[r2SCAN] Ca2BiO4 (Pbam): net moment = 0.00 μB/atom
[r2SCAN] GdGaAl (Pnma): shear modulus = 51 GPa, Young's modulus = 125 GPa